Compound; Symmetry; Case; Functional; Remark; Result
gas-phase reaction SiH3(NSi2H6) → SiH2 + disilazane; -; NSi2H6: disilylamido; ωB97M(2)//PBE0-D3(BJ); not checked against measurements; single-step enthalpy barrier at 298 K 300.1 kJ mol⁻¹
SiOCH3 adsorbed on the (10-12) facet of TaSi2 with Si as the terminating layer; -; -; optB88-vdW//rev-vdW-DF2; the same calculation in rev-vdW-DF2 missed its lab check; E_f (vs. CH4(g), H2O(g), SiH4(g), H2(g)) -0.31 eV
adsorbate-free W(110) against non-crystalline Si3N4 with 4.3 NH2 and 4.3 NH per square nanometre; -; "initial uptake of MoO2Cl2 after the inhibitor dichlorodimethylsilane (100 Pa; a layer with a one-molecule gap in each cell wherever it stays), p_precursor = 10 Pa"; transition-state theory on r2SCAN+rVV10 (no better than guessing on published processes); "this method missed its lab check on sticking probabilities; first steps on ideal surfaces, not a film's selectivity; one patch of a glass that a learned potential made; the slab has a lower form; this approach missed its lab check on selectivity; uptake on Si3N4 is rough; uptake on W(110) may be too high"; "log10 of the uptake selectivity for W(110) over Si3N4 (ratio of rates) at 250 °C 4.2; log10 of the uptake selectivity for W(110) over Si3N4 (ratio of rates) at 400 °C 3.8; log10 of the uptake selectivity for W(110) over Si3N4 (ratio of rates) at 550 °C 3.5"
InGaZnO4; P2/m, monoclinic; point defect Vac_Ga, Ga and Zn ordered in rows, charge -2, spin 1/2, about Cs symmetry, nucleus: Ga with 5 O at 1.82 to 2.18 Å, 3.92 Å from the atom with the most spin, mean of 2 alike; HSE06; "this charge is never the stable one; a lower, rearranged state exists; the state is in doubt; the isotropic part lacks core polarization"; "isotropic hyperfine parameter a(⁶⁹Ga) -5.30 MHz; Ga-69 dipolar hyperfine constant A_dip (A∥ = A_iso + 2A_dip) 0.73 MHz"
gaseous WO2Cl; -; name: chlorodioxotungsten; binary-encounter-Bethe (BEB) theory on Hartree-Fock orbitals with an ωB97M-V threshold; "not checked against measurements; Hartree-Fock's electronic state may differ from DFT's"; "total electron-impact ionization cross section Q_ion(100 eV) 9.01 Å²; total electron-impact ionization cross section Q_ion(200 eV) 7.57 Å²; total electron-impact ionization cross section Q_ion(500 eV) 4.65 Å²; total electron-impact ionization cross section Q_ion(1000 eV) 2.87 Å²"
Al2O3 on 4H-SiC(0001); -; "C atom (bonded to 3 Si at 1.82 to 1.85 Å and 1 Al at 2.33 Å; 0.0 Å from the defect's centre; 0.9 Å into the 4H-SiC from the interface at the C face (000-1) of 4H-SiC) at a C dangling bond (backed by three Si) (charge -1; 0.9 Å into the 4H-SiC from the interface at the C face (000-1) of 4H-SiC) in a stack"; PBEsol ΔSCF on HSE06 geometries; "atoms' shifts narrowly missed their lab check; one small model of the interface"; "ΔBE (C 1s, same atom, with defect minus without) -1.28 eV; initial-state term of ΔEB(C 1s) relative to the same atom in the defect-free model -0.90 eV; C 1s chemical shift due to final-state effects, relative to the same atom in the defect-free system -0.38 eV"
an adlayer of SiH on Mo/Si-terminated tetragonal MoSi2(110); -; 1.25 nm² cell; rev-vdW-DF2; "not checked against measurements; at best metastable in rev-vdW-DF2"; average formation energy per adsorbed species at 11.2 per square nanometre, relative to SiH4 and H2 in the gas phase -0.57 eV
hydroxylated α-cristobalite SiO2(101) with 4.9 single silanols per nm²; -; "reaction O-BCl2* + H → O-BCl* + HCl (ligand's removal by a hydrogen atom; following O-H* + BCl3 → O-BCl2* + HCl; the grafted B is bonded to one O of the surface), 1.63 nm² slab cell"; rev-vdW-DF2//r2SCAN+rVV10; not checked against measurements; "activation barrier relative to the adsorbed state 0.70 eV; ETS − E(separated reactants) 0.61 eV; reverse reaction barrier relative to the adsorbed product state 0.47 eV; overall activation energy, largest rise from any state to a later one, with desorption included 0.70 eV"
breaking of the Ge-O bond in a cluster model of GeO2, Ge(OH)3-OGe(OH)3, on reaction with Cl⁻ in the aqueous phase; -; 3 additional explicit H₂O, etchant at 1 mol L⁻¹, associative reaction path; r2SCAN-D4/SMD//B3LYP-D4; "this method missed its lab check; the change with temperature is unreliable"; log10(k_Eyring/s⁻¹) per bond at 80 °C with 1 mol/L etchant 2.7
amorphous Al2O3 surface with an OH density of 7.2 nm⁻²; -; "reaction Mo(CO)6 → Mo(CO)5* + CO at a full inhibitor layer of methanesulfonic acid (bound by MeSO3H + OH* → CH3SO3* + H2O; 3.6 per nm²), less one molecule per cell,, lateral cell area: 1.11 nm²"; ωB97M-V//r2SCAN+rVV10; "not checked against measurements; from a constrained structure, not a true saddle; one patch of a glass that a learned potential made; the slab has a lower form"; "energy of the transition state with respect to the separated reactants 0.94 eV; activation energy from the adsorbed state 1.77 eV"
CNH* → NH* + C* on Mo(110); -; -; optB88-vdW//rev-vdW-DF2; not checked against measurements; ΔEr (each adsorbed species calculated separately) -1.06 eV
cubic InAs; F-43m, cubic; point defect Si_As, charge state -1; r2SCAN; -; Si displacement from the ideal lattice site 0.00 Å